Computed values

| formula | space group | system | functional | B0 [GPa] | observed |
|---|---|---|---|---|---|
| Lu2GaAlO6 | R3 | - | DFT (PBEsol) | 162 | - |
| hexagonal InGa2N3 | No. 186 | - | SevenNet-l3i5 (machine-learned potential) | 150 | - |
| orthorhombic TaW | No. 74 | - | DFT (r2SCAN) | 251 | - |
| In2ScGaO6 | P-6m2 | on the lattice of In2ScAlO6 | MACE-MPA-0 (machine-learned potential) | 172 | - |
| orthorhombic HgZnSSe | No. 25 | - | DFT (PBEsol) | 63 | - |
| rhombohedral SnSiC2 | No. 160 | - | DFT (PBEsol) | 169 | - |
| cubic Ga4Sb3P | No. 215 | - | DFT (r2SCAN) | 61 | - |
| hcp Co | - | - | DFT (PBEsol) | 244 | bulk modulus 191.4 GPa (isothermal) |
| tetragonal ScInN2 | No. 123 | - | MACE-MPA-0 (machine-learned potential) | 181 | - |
| tetragonal Ga2PAs | No. 115 | lattice fixed to that of Al2PAs | PET-MAD-S 1.6 (machine-learned potential) | 67 | - |
| MnCoTe2S2 | Pm | - | PET-OMat-S (machine-learned potential) | 115 | - |
| hexagonal Ba2Ag2PSb | No. 187 | lattice fixed to that of Ba2Ag2PAs | DFT (PBEsol) | 71 | - |